Crystal; Case; Theory; Remark; Pd 3d5/2 core-level binding energy relative to EF (calibrated against one experimental peak) [eV]; Pd 3d5/2 core-level shift with respect to the substrate line [eV]; Pd 3d5/2 BE shift from the substrate line (initial-state part only) [eV]; Final-state contribution to the Pd 3d5/2 core-level shift relative to the substrate peak [eV]
adsorbate-free Pd (111) facet; "surface Pd atom (bonded to 2 H and 9 Pd; 0.1 Å above the adsorbate-free surface's top heavy atom) beside reacted AsH3 (split into As (on Pd) and 3 × H (on Pd)), adsorbate coverage of 0.95 per nm²"; r2SCAN ΔSCF on r2SCAN+rVV10 geometries; "its lab check passed, but had no case like this; other products may be lower"; 335.26; 0.17; -0.21; 0.38